Relaxed structures from a DFT study of In on Al's site near the interface of Al2O3 on As-terminated In0.5Ga0.5As(001)

They can include metastable forms and reference structures, such as a clean host or a free molecule. Learned potentials proposed many of the starting structures, and made any amorphous part.

A periodic cell (Al57As56Ga24H4In25O81, charge -1, net moment 1 μB), relaxed in r2SCAN:
247
Lattice="11.849 0 0 0 11.7451 0 -0.5169 -0.4714 31.2563" pbc="T T T"
As 0.941 0.763 0.232
As 7.957 2.126 0.201
As 4.154 4.721 0.187
As 8.101 7.738 0.255
As 10.616 4.815 0.354
H 5.251 5.749 0.415
As 0.633 6.491 0.381
As 3.492 9.389 0.645
As 9.588 9.697 0.638
In 11.781 2.771 1.561
In 5.796 8.716 1.573
Ga 2.648 11.485 1.618
Ga 8.516 0.016 1.716
In 5.721 2.947 1.654
Ga 2.583 5.727 1.834
Ga 9.001 5.925 1.841
In 11.698 8.572 1.837
As 4.107 1.315 3.014
As 10.065 1.386 3.105
As 7.373 4.411 3.11
As 4.153 7.177 3.163
As 7.253 10.183 3.211
As 1.406 4.134 3.278
As 1.37 10.116 3.283
As 10.131 7.279 3.495
Ga 8.666 2.821 4.576
In 5.639 11.655 4.644
Ga 2.828 2.727 4.661
In 5.683 5.704 4.68
Ga 2.783 8.625 4.662
In 11.562 11.597 4.654
In 11.698 5.636 4.773
Ga 8.642 8.738 4.759
As 1.4 1.279 6.111
As 7.304 1.348 6.088
As 4.103 10.132 6.138
As 4.147 4.188 6.168
As 10.003 4.213 6.159
As 1.434 7.171 6.17
As 7.265 7.209 6.152
As 10.022 10.163 6.206
Ga 8.646 -0.111 7.608
In 11.648 2.747 7.596
Ga 2.766 5.678 7.607
Ga 8.643 5.727 7.603
In 11.641 8.634 7.626
In 5.691 8.675 7.643
Ga 2.731 11.563 7.619
In 5.735 2.747 7.656
As 4.112 1.268 9.103
As 10.037 1.302 9.078
As 1.376 4.238 9.07
As 7.301 4.263 9.107
As 4.107 7.146 9.074
As 10.011 7.176 9.089
As 1.382 10.102 9.109
As 7.306 10.153 9.087
Ga 2.738 2.764 10.531
Ga 8.688 2.78 10.535
Ga 2.738 8.58 10.55
In 5.668 5.7 10.594
In 11.584 5.666 10.553
Ga 8.654 8.674 10.567
In 5.722 11.572 10.613
In 11.619 11.575 10.57
As 1.349 1.351 12.007
As 7.334 1.356 12.036
As 1.334 7.121 12.009
As 7.268 7.191 12.025
As 4.155 10.003 11.999
As 4.087 4.186 12.056
As 10.028 4.177 12.061
As 10.034 10.123 12.058
Ga 2.765 -0.201 13.304
Ga 8.606 5.672 13.437
Ga 8.717 -0.074 13.521
Ga 2.634 5.604 13.49
In 11.617 8.6 13.513
In -0.222 2.755 13.62
In 5.751 2.789 13.568
In 5.709 8.589 13.629
As 4.12 1.179 14.81
As 1.394 10.204 14.791
As 3.958 7.046 14.943
As 9.949 7.076 14.892
As 7.367 10.208 14.942
As 7.256 4.36 15.079
As 10.057 1.323 15.163
As 1.342 4.201 15.16
Ga 8.793 8.734 16.337
Ga 2.777 8.791 16.264
Ga 2.71 2.429 16.4
In 5.582 11.48 16.441
Ga 8.624 2.896 16.543
In 5.435 5.623 16.604
In 11.466 5.712 16.556
In -0.135 11.479 16.567
As 0.693 7.938 17.508
As 6.539 7.849 17.594
H 8.368 0.292 17.79
As 2.074 0.505 17.791
As 7.255 1.319 17.849
As 4.409 3.469 17.839
As 4.567 9.513 17.855
As 10.618 9.477 17.91
As 9.84 4.487 18.234
H 1.031 7.707 18.964
Al 2.73 3.943 19.431
O 9.582 -0.241 19.743
O 1.142 4.665 19.742
O -0.059 1.919 19.933
Al 11.504 3.691 19.881
Al 6.532 8.079 20.011
Al 1.527 1.048 20.086
Al 9.001 6.032 20.102
O 10.022 7.394 20.129
O 6.882 9.77 20.184
O 4.564 0.435 20.276
Al 7.456 1.777 20.3
In 5.501 5.539 20.291
Al 10.372 1.033 20.534
O 9.141 2.338 20.535
O 3.47 5.115 20.523
O 2.637 2.48 20.62
Al 8.348 10.689 20.586
Al 4.434 2.058 20.692
O 6.064 2.838 20.699
O 7.558 6.903 20.834
Al 5.64 10.963 20.78
O 5.088 7.675 20.892
O 7.174 0.214 21.107
Al 1.943 5.862 21.072
O 1.217 -0.099 21.333
O 8.804 4.948 21.534
O 2.478 7.524 21.468
Al 10.11 8.229 21.615
O 11.125 3.786 21.652
O 0.272 6.43 21.749
O 9.204 9.819 21.852
Al 9.295 3.345 22.038
Al 3.959 8.388 22.022
O -0.181 9.009 21.972
O 4.687 10.117 22.063
O 10.513 0.741 22.299
O 6.242 5.132 22.443
O 4.354 2.69 22.46
Al 6.137 3.383 22.458
O 1.859 4.757 22.544
Al 1.058 7.857 22.536
Al 0.767 10.457 22.465
O 7.746 2.545 22.596
Al 7.821 6.098 22.588
Al 0.079 4.986 22.684
Al 2.662 3.232 22.752
O 9.353 7.203 22.901
O 2.033 9.41 23.113
Al 9.779 10.773 23.243
Al 11.368 1.88 23.37
O 1.233 2.38 23.36
Al 4.777 11.001 23.633
O 5.876 0.763 23.746
O 10.027 3.005 23.713
O 4.073 7.771 23.733
O -0.38 10.805 23.873
O 8.484 -0.013 23.975
Al 7.489 1.448 23.96
O 3.523 0.543 24.147
O 7.09 7.187 24.116
O 1.2 7.331 24.238
O 6.087 3.17 24.299
O 8.306 4.979 24.29
Al 4.628 1.976 24.418
O 11.406 5.173 24.378
O 6.139 10.031 24.388
Al 8.838 7.679 24.521
O 9.098 9.427 24.519
O 3.216 3.35 24.613
Al 2.613 8.573 24.644
Al 5.426 7.266 24.728
Al 9.863 4.368 24.88
Al 6.681 4.715 24.945
O 3.781 10.005 24.922
Al 7.742 10.423 24.953
O -0.109 1.502 25.108
Al 1.512 2.456 25.226
O 5.124 5.56 25.216
Al -0.115 -0.216 25.447
Al 0.817 6.003 25.418
Al 3.027 -0.25 25.707
O 7.939 1.698 25.742
Al 3.644 4.678 25.782
O 9.599 7.001 25.917
O 2.513 5.957 25.988
Al 5.34 9.897 26.02
O 1.367 10.795 25.99
O 4.953 2 26.246
O 1.011 3.805 26.233
O 2.449 1.365 26.294
O 5.352 8.131 26.305
O 9.845 3.523 26.433
O 2.253 8.485 26.397
O 10.307 0.038 26.497
Al 9.581 1.716 26.534
O 6.828 4.172 26.639
O 7.135 10.302 26.6
Al 6.59 2.408 26.657
O 4.436 11.178 26.903
O 0.304 6.673 27.046
Al 10.569 7.593 27.219
O 11.166 9.271 27.294
O 3.554 3.897 27.428
Al 1.151 9.595 27.393
Al 3.543 2.083 27.513
Al 2.208 7.024 27.514
Al 1.142 3.701 27.984
Al 5.25 7.665 28.033
Al 10.628 10.85 28.007
O 9.424 1.964 28.328
O 6.932 2.088 28.34
Al 9.714 3.749 28.269
Al 6.784 4.879 28.25
O 3.883 6.576 28.276
Al 7.693 10.076 28.27
O 6.622 6.613 28.39
O 8.38 8.516 28.394
O 0.468 11.162 28.407
O 1.867 2.174 28.621
O -0.472 4.175 28.636
O 8.473 4.935 28.725
O 1.757 5.311 28.704
O 1.79 8.475 28.718
O 9.061 11.153 28.747
Al 4.771 11.286 28.656
O 10.296 6.816 28.811
O 4.737 9.201 28.781
O 4.475 1.398 28.901
Al 3.672 4.92 28.957
O 6.559 11.244 29.01
Al 8.035 0.881 29.148
Al -0.042 5.852 29.149
Al 8.424 6.89 29.072
O 5.467 4.151 29.175
O 2.996 11.082 29.199
Al 1.569 0.503 29.357
Al 5.727 2.411 29.638
Al 3.1 9.316 29.598
H 9.478 9.431 30.461

A periodic cell (Al57As56Ga24H4In25O81), relaxed in r2SCAN:
247
Lattice="11.849 0 0 0 11.7451 0 -0.5169 -0.4714 31.2563" pbc="T T T"
As 0.93 0.75 0.237
As 7.946 2.082 0.22
As 4.154 4.732 0.221
As 8.119 7.747 0.267
As 10.671 4.883 0.415
H 5.261 5.763 0.384
As 0.695 6.544 0.49
As 9.606 9.712 0.635
As 3.488 9.389 0.653
In -0.026 2.792 1.558
In 5.812 8.745 1.559
Ga 2.669 11.507 1.608
Ga 8.535 0.031 1.732
In 5.743 2.974 1.679
Ga 2.639 5.756 1.902
Ga 9.022 5.974 1.876
In 11.709 8.649 1.88
As 4.125 1.348 3.014
As 10.096 1.423 3.096
As 7.406 4.449 3.113
As 4.201 7.227 3.184
As 7.269 10.211 3.207
As 1.436 4.154 3.296
As 1.411 10.171 3.303
As 10.158 7.33 3.519
In 5.678 -0.035 4.636
Ga 8.711 2.869 4.569
Ga 2.871 2.772 4.673
In 5.736 5.759 4.687
Ga 2.827 8.683 4.67
In 11.605 11.668 4.656
In 11.743 5.687 4.775
Ga 8.674 8.802 4.764
As 1.439 1.343 6.116
As 7.342 1.411 6.076
As 10.039 4.274 6.149
As 4.143 10.201 6.134
As 4.187 4.257 6.165
As 1.474 7.235 6.164
As 7.302 7.279 6.151
As 10.059 10.236 6.198
Ga 2.779 -0.106 7.609
Ga 8.693 -0.03 7.597
In 5.79 2.829 7.64
In 11.695 2.827 7.584
Ga 2.817 5.761 7.599
Ga 8.691 5.806 7.582
In 11.689 8.715 7.607
In 5.738 8.758 7.633
As 4.156 1.362 9.078
As 10.083 1.391 9.064
As 1.422 4.326 9.05
As 7.354 4.354 9.087
As 4.149 7.247 9.066
As 10.052 7.263 9.061
As 1.426 10.191 9.091
As 7.35 10.241 9.073
In -0.173 -0.072 10.546
Ga 2.793 2.865 10.502
Ga 8.751 2.889 10.508
In 11.631 5.763 10.512
Ga 2.786 8.696 10.536
Ga 8.709 8.769 10.535
In 5.774 -0.061 10.577
In 5.728 5.806 10.559
As 1.4 1.465 11.981
As 7.383 1.478 11.99
As 4.14 4.302 12.016
As 10.1 4.28 12.044
As 1.364 7.232 11.964
As 7.33 7.29 11.996
As 4.194 10.151 11.981
As 10.087 10.223 12.023
Ga 2.811 -0.051 13.303
Ga 8.78 0.059 13.444
Ga 2.678 5.729 13.416
Ga 8.68 5.78 13.402
In 5.821 2.928 13.516
In -0.185 8.704 13.48
In -0.143 2.867 13.607
In 5.778 8.735 13.556
As 4.179 1.369 14.803
As 3.977 7.219 14.826
As 1.428 10.326 14.752
As 10.003 7.185 14.879
As 7.435 10.361 14.857
As 7.339 4.465 15.04
As 10.112 1.425 15.115
As 1.429 4.346 15.139
Ga 2.821 8.925 16.206
Ga 8.855 8.898 16.262
In 5.655 -0.115 16.353
Ga 2.793 2.623 16.411
In 5.511 5.848 16.411
In -0.089 -0.152 16.525
Ga 8.69 2.972 16.502
In 11.537 5.818 16.528
As 6.542 8.092 17.344
As 0.767 8.041 17.469
As 2.128 0.66 17.725
H 8.413 0.361 17.761
As 7.31 1.402 17.81
As 4.626 9.684 17.766
As 4.659 3.784 17.896
As 10.688 9.572 17.886
As 9.998 4.449 18.183
H 1.121 7.82 18.924
Al 2.812 3.849 19.424
O 1.229 4.588 19.741
Al 6.544 7.913 19.706
O 9.579 11.43 19.74
Al -0.273 3.626 19.849
O 7.258 6.274 19.827
O -0.055 1.852 19.943
Al 1.533 0.978 20.046
Al 8.959 5.858 19.973
O 9.612 7.422 20.208
O 6.935 9.553 20.21
Al 7.433 1.687 20.27
In 5.481 5.315 20.273
O 4.553 0.293 20.358
Al 10.362 0.97 20.521
O 9.114 2.272 20.525
O 2.7 2.363 20.521
Al 8.357 10.563 20.552
O 6.02 2.746 20.734
O 3.513 4.941 20.662
Al 5.651 10.777 20.716
Al 4.412 1.888 20.838
O 5.205 7.479 20.791
O 7.156 0.088 21.007
Al 1.973 5.76 21.079
O 1.19 -0.182 21.278
O 2.541 7.428 21.43
O 8.786 4.934 21.549
O 11.109 3.768 21.594
O 0.278 6.376 21.671
Al 10.031 8.177 21.667
O -0.214 8.92 21.921
O 9.186 9.778 21.889
Al 9.302 3.29 22.007
Al 4.088 8.202 21.957
O 4.738 9.941 22.041
O 10.501 0.681 22.292
O 6.283 5.064 22.376
Al 0.731 10.386 22.426
O 4.32 2.625 22.521
Al 6.135 3.308 22.494
Al 1.084 7.813 22.453
O 7.754 2.493 22.613
O 1.823 4.712 22.583
Al 0.044 4.957 22.652
Al 7.893 5.853 22.841
Al 2.662 3.231 22.883
O 9.249 7.133 22.945
O 1.994 9.356 23.082
Al 9.762 10.761 23.237
Al 11.379 1.796 23.368
O 1.239 2.309 23.371
Al 4.782 10.896 23.599
O 5.873 0.701 23.718
O 10.062 2.957 23.679
O 4.1 7.658 23.697
O 11.446 10.724 23.851
O 8.479 -0.048 23.999
Al 7.473 1.402 23.983
O 3.532 0.444 24.142
O 1.222 7.262 24.145
O 7.075 7.014 24.218
O 6.078 3.108 24.318
O 8.291 4.817 24.345
Al 4.619 1.879 24.446
O 11.38 5.139 24.353
O 6.148 9.97 24.391
O 9.078 9.378 24.542
Al 8.794 7.65 24.593
Al 2.605 8.505 24.592
O 3.203 3.271 24.665
Al 5.391 7.148 24.77
Al 9.903 4.259 24.906
O 3.784 9.905 24.892
Al 7.737 10.389 24.979
O -0.12 1.389 25.089
Al 6.663 4.608 25.069
Al 1.477 2.337 25.262
O 5.099 5.447 25.269
Al 0.801 6.01 25.345
Al -0.141 -0.323 25.442
Al 3.022 -0.355 25.698
O 7.903 1.62 25.774
Al 3.606 4.587 25.839
O 9.553 6.915 25.949
O 2.467 5.857 25.964
Al 5.335 9.806 26.014
O 1.352 10.702 25.97
O 2.445 1.255 26.297
O 4.933 1.922 26.266
O 0.958 3.663 26.261
O 5.333 8.042 26.317
O 9.836 3.419 26.45
O 2.243 8.394 26.354
O 10.282 -0.048 26.498
Al 9.542 1.614 26.574
O 7.12 10.215 26.615
Al 6.561 2.295 26.727
O 6.818 4.061 26.724
O 0.288 6.649 26.929
O 4.428 11.077 26.894
Al 10.572 7.491 27.235
O 11.141 9.187 27.282
Al 1.132 9.502 27.365
Al 3.498 1.992 27.545
O 3.508 3.81 27.469
Al 2.139 6.934 27.495
Al 1.093 3.62 28.001
Al 5.206 7.571 28.049
Al 10.606 10.754 28.01
Al 9.683 3.658 28.29
Al 6.754 4.798 28.328
O 3.834 6.48 28.257
Al 7.68 9.975 28.286
O 9.384 1.877 28.354
O 6.9 1.974 28.394
O 6.589 6.533 28.432
O 8.391 8.422 28.388
O 0.442 11.078 28.397
O 1.842 2.089 28.623
O 11.338 4.06 28.697
O 1.678 5.246 28.721
O 1.764 8.393 28.69
Al 4.747 11.182 28.658
O 8.455 4.854 28.766
O 10.319 6.71 28.833
O 4.7 9.111 28.785
O 9.04 11.065 28.752
O 4.448 1.298 28.914
Al 3.619 4.848 28.989
O 6.537 11.135 29.032
Al 8.428 6.813 29.101
Al 8.005 0.774 29.194
O 5.428 4.05 29.209
O 2.961 10.996 29.171
Al 1.538 0.418 29.351
Al -0.104 5.697 29.35
Al 3.057 9.236 29.589
Al 5.686 2.312 29.679
H 9.52 9.422 30.462

A periodic cell (Al57As56Ga24H4In25O81), relaxed in r2SCAN:
247
Lattice="11.849 0 0 0 11.7451 0 -0.5169 -0.4714 31.2563" pbc="T T T"
As 0.936 0.753 0.234
As 7.934 2.074 0.227
As 4.146 4.727 0.216
As 8.124 7.751 0.268
As 10.68 4.883 0.419
H 5.255 5.756 0.375
As 0.705 6.546 0.505
As 3.484 9.38 0.642
As 9.609 9.716 0.639
In -0.022 2.789 1.563
In 5.81 8.745 1.56
Ga 2.671 11.5 1.606
Ga 8.534 0.03 1.743
In 5.74 2.975 1.687
Ga 2.648 5.749 1.915
Ga 9.024 5.976 1.876
In 11.71 8.652 1.89
As 4.127 1.342 3.02
As 10.099 1.421 3.105
As 7.409 4.45 3.118
As 4.207 7.227 3.193
As 7.27 10.206 3.214
As 1.438 4.149 3.305
As 1.418 10.172 3.311
As 10.161 7.326 3.525
In 5.682 -0.037 4.646
Ga 8.715 2.87 4.58
Ga 2.874 2.766 4.683
In 5.744 5.76 4.7
Ga 2.833 8.682 4.683
In 11.611 11.667 4.669
In 11.748 5.685 4.784
Ga 8.677 8.798 4.774
As 1.445 1.341 6.133
As 7.347 1.409 6.087
As 4.152 10.2 6.15
As 4.194 4.251 6.173
As 10.046 4.273 6.163
As 1.48 7.231 6.176
As 7.311 7.277 6.169
As 10.064 10.232 6.209
Ga 2.788 -0.107 7.628
Ga 8.698 -0.033 7.609
In 11.703 2.829 7.604
Ga 2.824 5.755 7.611
Ga 8.702 5.804 7.602
In 11.695 8.711 7.621
In 5.795 2.825 7.654
In 5.747 8.757 7.653
As 4.167 1.36 9.103
As 10.088 1.387 9.078
As 1.432 4.325 9.074
As 7.36 4.35 9.101
As 4.158 7.237 9.079
As 10.067 7.26 9.087
As 1.435 10.184 9.105
As 7.361 10.241 9.095
Ga 2.804 2.865 10.53
Ga 8.755 2.885 10.523
In 11.65 5.765 10.547
Ga 2.797 8.686 10.549
In -0.166 -0.077 10.557
In 5.782 -0.067 10.607
In 5.739 5.802 10.579
Ga 8.724 8.77 10.56
As 1.41 1.45 11.996
As 7.394 1.477 12.017
As 4.153 4.307 12.047
As 1.385 7.239 12.002
As 7.338 7.293 12.016
As 4.203 10.127 12.001
As 10.103 4.275 12.059
As 10.106 10.224 12.052
Ga 2.817 -0.076 13.315
Ga 8.692 5.785 13.418
Ga 8.79 0.055 13.473
In 5.824 2.92 13.548
Ga 2.707 5.747 13.461
In -0.16 8.717 13.523
In -0.139 2.855 13.612
In 5.788 8.724 13.593
As 4.177 1.335 14.801
As 1.458 10.325 14.822
As 4.022 7.208 14.91
As 10.011 7.196 14.898
As 7.45 10.353 14.886
As 10.136 1.417 15.147
As 1.437 4.33 15.125
As 7.339 4.487 15.059
Ga 2.88 8.937 16.281
Ga 8.828 8.866 16.312
In 5.664 -0.121 16.369
Ga 2.828 2.636 16.403
Ga 8.705 2.999 16.483
In -0.26 5.838 16.502
In 5.56 5.847 16.532
In -0.069 -0.151 16.599
As 0.8 8.043 17.505
As 6.611 8.082 17.488
H 8.427 0.404 17.771
As 2.134 0.708 17.776
As 7.32 1.442 17.785
As 4.595 3.671 17.83
As 10.693 9.542 17.93
As 4.711 9.688 17.861
As 10.046 4.503 18.192
H 1.133 7.768 18.958
Al 2.808 3.817 19.388
O 7.175 5.958 19.536
O 9.576 -0.278 19.744
O 1.249 4.59 19.723
Al -0.264 3.655 19.858
Al 6.991 7.829 19.872
O -0.056 1.885 19.972
Al 8.851 5.761 19.96
Al 1.529 1.007 20.093
Al 7.428 1.749 20.226
O 6.959 9.594 20.196
O 4.505 0.333 20.356
In 5.491 5.351 20.418
O 8.898 7.527 20.384
Al 10.356 1.005 20.526
O 9.111 2.317 20.523
O 3.539 4.968 20.571
Al 8.315 10.655 20.553
Al 5.602 10.771 20.6
O 2.675 2.415 20.659
O 6.036 2.831 20.718
Al 4.436 1.937 20.815
O 7.095 0.158 20.942
O 5.515 7.451 20.949
Al 2.008 5.775 21.032
O 1.12 -0.182 21.274
O 2.621 7.437 21.403
O 11.1 3.812 21.597
O 8.771 4.965 21.581
O 0.31 6.381 21.591
Al 9.868 8.249 21.702
Al 4.213 8.178 21.937
O -0.299 8.88 21.87
O 9.128 9.866 21.911
Al 9.303 3.306 22.025
O 4.734 9.947 21.987
O 10.467 0.712 22.302
Al 1.087 7.822 22.392
Al 0.652 10.371 22.4
O 4.37 2.647 22.517
Al 6.154 3.305 22.515
O 1.862 4.721 22.529
O 6.305 5.066 22.462
O 7.763 2.499 22.624
Al 0.087 4.984 22.63
Al 2.658 3.193 22.768
Al 7.911 5.874 22.911
O 9.276 7.146 22.998
O 1.918 9.358 23.056
Al 9.732 10.834 23.25
O 1.225 2.335 23.33
Al 11.377 1.817 23.363
Al 4.776 10.907 23.552
O 5.864 0.706 23.722
O 10.064 2.972 23.687
O 4.119 7.667 23.68
O 11.41 10.725 23.841
O 8.449 -0.013 24.025
Al 7.445 1.439 24.017
O 3.516 0.456 24.104
O 1.241 7.23 24.079
O 7.09 7.032 24.248
O 6.109 3.087 24.342
O 11.396 5.15 24.327
Al 4.604 1.884 24.436
O 8.308 4.824 24.381
O 6.128 9.97 24.365
Al 2.592 8.507 24.544
O 3.196 3.268 24.62
Al 8.8 7.681 24.64
O 9.059 9.406 24.554
Al 5.39 7.143 24.771
O 3.761 9.916 24.844
Al 9.929 4.267 24.917
Al 7.704 10.404 24.97
O -0.093 1.395 25.062
Al 6.67 4.602 25.083
Al 1.496 2.359 25.221
O 5.103 5.438 25.255
Al 0.818 6.014 25.318
Al -0.145 -0.307 25.427
Al 3.008 -0.344 25.662
O 7.888 1.629 25.807
Al 3.599 4.578 25.808
O 2.482 5.867 25.941
O 9.555 6.919 25.975
Al 5.304 9.806 25.983
O 1.342 10.714 25.952
O 0.963 3.68 26.231
O 2.443 1.266 26.269
O 4.92 1.927 26.261
O 5.31 8.046 26.307
O 2.224 8.4 26.309
O 10.288 -0.021 26.494
O 9.844 3.42 26.459
Al 9.522 1.624 26.598
O 7.088 10.211 26.602
Al 6.54 2.305 26.746
O 6.808 4.069 26.741
O 0.299 6.657 26.898
O 4.401 11.074 26.869
Al 10.595 7.492 27.241
O 11.139 9.195 27.27
Al 1.13 9.512 27.338
O 3.497 3.816 27.45
Al 3.482 1.996 27.53
Al 2.141 6.947 27.466
Al 1.088 3.629 27.975
Al 5.199 7.58 28.042
Al 10.601 10.763 27.999
O 3.826 6.489 28.247
Al 9.678 3.668 28.301
Al 6.747 4.81 28.341
Al 7.666 9.982 28.269
O 9.368 1.891 28.372
O 6.884 1.988 28.412
O 6.582 6.545 28.431
O 8.387 8.433 28.389
O 0.438 11.085 28.387
O 1.83 2.093 28.599
Al 4.735 11.186 28.636
O 11.338 4.062 28.691
O 1.673 5.247 28.711
O 1.77 8.405 28.657
O 9.028 11.075 28.73
O 8.452 4.87 28.771
O 10.336 6.716 28.838
O 4.695 9.121 28.774
O 4.435 1.303 28.899
Al 3.605 4.856 28.974
O 6.526 11.145 29.015
Al 8.433 6.824 29.098
Al 7.987 0.777 29.198
O 5.41 4.06 29.207
O 2.955 11.002 29.163
Al 1.532 0.424 29.339
Al -0.101 5.687 29.372
Al 3.052 9.243 29.577
Al 5.659 2.319 29.687
H 9.52 9.433 30.466

A periodic cell (Al57As56Ga24H4In25O81), relaxed in r2SCAN:
247
Lattice="11.849 0 0 0 11.7451 0 -0.5169 -0.4714 31.2563" pbc="T T T"
As 0.946 0.721 0.246
As 7.986 2.1 0.185
As 4.196 4.707 0.19
As 8.115 7.745 0.246
As 10.644 4.796 0.328
As 0.665 6.473 0.312
H 5.291 5.737 0.424
As 9.627 9.684 0.627
As 3.5 9.356 0.668
In 11.804 2.756 1.541
In 5.753 2.917 1.623
In 5.813 8.706 1.572
Ga 2.663 11.459 1.626
Ga 8.544 -0.001 1.696
Ga 2.589 5.721 1.794
Ga 9.036 5.899 1.816
In 11.749 8.528 1.793
As 4.135 1.297 2.995
As 10.09 1.371 3.086
As 7.401 4.386 3.082
As 4.173 7.151 3.144
As 7.285 10.166 3.197
As 1.433 4.119 3.253
As 1.384 10.08 3.274
As 10.161 7.266 3.462
Ga 8.692 2.805 4.546
Ga 2.855 2.712 4.627
In 5.71 5.677 4.639
Ga 2.81 8.601 4.636
In 5.666 11.638 4.616
In 11.583 11.577 4.619
In 11.721 5.62 4.736
Ga 8.676 8.717 4.727
As 1.429 1.255 6.073
As 7.333 1.33 6.063
As 4.175 4.171 6.138
As 10.031 4.196 6.131
As 1.461 7.148 6.144
As 7.296 7.18 6.112
As 4.129 10.115 6.111
As 10.051 10.144 6.179
In 11.68 2.723 7.544
In 5.763 2.732 7.614
Ga 2.798 5.66 7.565
Ga 8.668 5.705 7.562
In 11.677 8.62 7.584
In 5.729 8.655 7.584
Ga 2.757 11.548 7.581
Ga 8.679 11.618 7.567
As 10.076 1.279 9.042
As 1.411 4.21 9.022
As 4.152 7.131 9.027
As 10.034 7.166 9.043
As 7.336 10.134 9.04
As 4.137 1.26 9.066
As 7.334 4.234 9.081
As 1.411 10.089 9.083
Ga 2.761 2.747 10.489
Ga 8.724 2.744 10.49
In 11.605 5.636 10.466
In 5.696 5.677 10.543
Ga 2.797 8.576 10.486
Ga 8.688 8.668 10.507
In 5.757 11.564 10.543
In 11.651 11.562 10.543
As 1.384 7.084 11.897
As 1.383 1.341 11.987
As 7.378 1.306 12.003
As 10.072 4.149 12.001
As 4.119 4.166 12.022
As 7.303 7.181 11.969
As 4.192 10.023 11.954
As 10.047 10.11 12.031
Ga 2.82 -0.185 13.281
Ga 8.659 5.66 13.333
Ga 2.63 5.577 13.41
In -0.143 8.579 13.37
Ga 8.735 -0.107 13.53
In 5.788 2.747 13.496
In 5.766 8.614 13.539
In -0.212 2.728 13.585
As 1.388 10.212 14.705
As 4.2 1.161 14.815
As 10.104 6.992 14.772
As 3.919 7.138 14.786
As 7.371 4.292 14.98
As 7.394 10.146 15.011
As 1.355 4.181 15.119
As 10.057 1.324 15.165
Ga 9.223 8.857 16.017
In 5.454 5.606 16.169
Ga 2.739 8.825 16.185
Ga 2.755 2.452 16.346
In -0.078 -0.238 16.502
In 5.628 11.494 16.535
Ga 8.633 2.866 16.608
In 11.485 5.644 16.578
As 0.729 7.893 17.463
As 2.116 0.504 17.733
As 4.419 3.674 17.744
As 6.177 7.793 17.738
As 10.692 9.465 17.846
H 8.352 0.331 17.905
As 4.325 9.619 17.895
As 7.242 1.363 17.971
As 9.814 4.484 18.264
H 1.099 7.738 18.924
In 4.617 6.276 19.173
Al 2.673 3.911 19.362
O 1.081 4.611 19.733
O 9.623 11.438 19.748
O -0.043 1.871 19.907
Al 11.457 3.628 19.916
Al 1.555 1.015 20.036
O 9.906 7.411 20.133
Al 8.931 6.012 20.171
Al 6.498 8.03 20.223
O 6.871 9.726 20.236
O 4.599 0.438 20.307
O 2.694 2.439 20.413
O 3.396 5.193 20.373
Al 10.4 0.978 20.54
Al 7.464 1.835 20.522
O 9.202 2.316 20.556
Al 8.355 10.664 20.587
O 6.017 2.885 20.719
Al 4.425 2.052 20.752
O 4.91 7.748 20.846
Al 5.653 10.96 20.846
O 7.457 6.781 20.919
Al 1.853 5.828 21.043
O 7.199 0.185 21.123
O 1.249 -0.126 21.295
O 2.389 7.484 21.425
O 8.816 4.91 21.585
Al 10.083 8.219 21.631
O 11.158 3.718 21.707
O 0.202 6.365 21.787
O -0.179 8.983 21.913
O 9.198 9.805 21.864
Al 9.325 3.317 22.082
Al 3.811 8.432 22.06
O 4.661 10.116 22.086
O 10.558 0.708 22.306
Al 0.777 10.424 22.421
O 7.716 2.494 22.501
O 4.297 2.733 22.476
Al 6.091 3.428 22.461
O 1.9 4.782 22.531
Al 1.005 7.817 22.524
Al 7.843 6.06 22.679
Al 0.105 4.925 22.756
O 6.329 5.088 22.896
O 9.345 7.205 22.923
Al 2.697 3.323 22.974
O 2.088 9.365 23.028
Al 9.776 10.761 23.253
Al 11.398 1.868 23.37
O 1.241 2.451 23.409
O 5.844 0.722 23.69
O 4.029 7.74 23.741
Al 4.75 10.981 23.653
O 10.024 2.957 23.751
O -0.366 10.714 23.848
O 8.461 -0.012 23.943
Al 7.442 1.455 23.957
O 3.503 0.525 24.192
O 7.103 7.208 24.2
O 6.147 3.032 24.321
O 1.112 7.413 24.258
O 8.387 4.99 24.359
O 6.122 10.028 24.396
Al 4.643 1.918 24.477
O 11.443 5.137 24.451
O 9.106 9.437 24.521
Al 8.855 7.68 24.561
O 3.247 3.329 24.707
Al 5.401 7.228 24.733
Al 2.593 8.568 24.659
Al 6.648 4.722 24.791
Al 9.891 4.321 24.943
O 3.763 9.975 24.93
Al 7.734 10.42 24.933
O -0.054 1.386 25.055
Al 1.495 2.356 25.312
O 5.068 5.54 25.253
Al -0.116 -0.31 25.431
Al 0.692 6.17 25.488
O 7.945 1.647 25.745
Al 3.03 -0.297 25.754
Al 3.604 4.691 25.852
O 9.705 7.045 25.921
O 2.383 5.901 26.004
Al 5.352 9.857 26.026
O 1.371 10.718 25.983
O 4.97 1.936 26.277
O 5.324 8.103 26.308
O 2.465 1.289 26.371
O 0.981 3.623 26.352
O 2.242 8.421 26.411
O 10.336 0.025 26.509
O 9.853 3.462 26.479
Al 9.56 1.674 26.57
Al 6.605 2.424 26.625
O 6.817 4.184 26.563
O 7.162 10.232 26.589
O 4.452 11.114 26.926
O 0.258 6.691 27.203
Al 10.335 7.734 27.383
O 11.179 9.301 27.362
Al 1.162 9.551 27.422
O 3.58 3.86 27.454
Al 3.571 2.049 27.555
Al 2.205 6.98 27.56
Al 5.24 7.634 28.029
Al 10.698 10.9 28.049
Al 1.145 3.626 28.071
Al 6.786 4.88 28.174
O 8.578 8.433 28.232
Al 7.785 10.005 28.226
O 6.968 2.064 28.307
Al 9.72 3.7 28.32
O 3.895 6.526 28.257
O 9.448 1.902 28.369
O 6.649 6.626 28.382
O 0.546 11.167 28.421
O 1.941 2.143 28.714
O -0.47 4.149 28.675
O 8.457 4.895 28.711
O 1.786 5.262 28.72
O 1.834 8.461 28.745
Al 4.825 11.248 28.673
O 4.77 9.157 28.812
O 9.104 11.101 28.758
O 4.539 1.359 28.919
O 10.258 6.767 28.898
Al 3.69 4.88 28.972
Al -0.03 5.869 29.015
O 6.626 11.165 28.987
Al 8.039 0.824 29.139
Al 8.422 6.825 29.107
O 5.505 4.143 29.153
O 3.064 11.06 29.255
Al 1.637 0.473 29.41
Al 5.783 2.409 29.612
Al 3.14 9.294 29.629
H 9.511 9.424 30.449
